* Cd2SeTe [P3m1], (11-20) surface, film thickness 4.5 Å: HSE06 electron affinity 3.32 eV
* rock-salt LiCl [Fm-3m], (110) surface, 9.0 Å film: HSE06@PBE computed direct gap E_g,dir 6.272 eV; vs measured: bulk LiCl (rock-salt, Fm-3m): band gap = 9.5 eV (approximate)